We ran PET-OMAD-S (machine-learned potential) on a neutral Cd antisite on the Ag site in ordered Mg0.5Cd0.5Ag [Fm-3m] (32-site supercell, all Δμ = 0 relative to the elemental phases) and found that its E_f is 0.18 eV. When a neutral Nb monovacancy in InNb2C MAX phase (32-site supercell, all Δμ = 0 relative to the elemental phases) is calculated with DFT (PBE), the E_f is 3.14 eV. We ran DFT-LDA on a neutral Sn vacancy (site 2 of 2) in SnSSe [R3m] (24-atom cell, from the pure elements) and found that its E_f is 5.04 eV. When a neutral I antisite on the Bi site in BiLaNaI [P4/mmm] (32-site supercell, all Δμ = 0 relative to the elemental phases) is calculated with MACE-MPA-0+D3(BJ) (machine-learned potential), the E_f is -1.41 eV. When a neutral S monovacancy in 2H-WS2 [P63/mmc] (supercell of 24 atoms, under sulfur-rich conditions) is calculated with rev-vdW-DF2, the E_f is 3.40 eV. We ran PW91 on a neutral native Cr interstitial in corundum-type Cr2O3 (supercell of 40 atoms, under chromium-rich conditions) (remark: doubtful: it includes the strain energy of another functional's geometry) and found that its E_f is 4.65 eV. When a neutral Zn vacancy in Sc2ZnSiO6 [P21/c] (40-atom cell, from the pure elements) is calculated with DFT (PBEsol), the E_f is 4.77 eV. We ran LAK on a neutral Si vacancy (site 11 of 11) in GeSi11 [Cm] (36-atom cell, Ge-rich) (remark: doubtful: it includes the strain energy of another functional's geometry) and found that its E_f is 4.12 eV.